First-principles data

transition-state theory on rev-vdW-DF2//r²SCAN+rVV10 (no better than guessing on published processes) run on bare Mo(110) versus amorphous SiO2 with 4.1 OH per nm², initial uptake of bis(tert-butylimido)bis(dimethylamido)molybdenum after the inhibitor (dimethylamino)trimethylsilane (100 Pa; a full layer wherever it stays), precursor at 10 Pa (remark: this method missed its lab check on sticking probabilities; first steps on ideal surfaces, not a film's selectivity; one patch of a glass that a learned potential made; the slab has a lower form; this approach missed its lab check on selectivity; uptake on Mo(110) may be too low; uptake on SiO2 is rough) finished: decadic logarithm of the uptake rate ratio r(Mo(110))/r(SiO2) at 150 °C = 18.4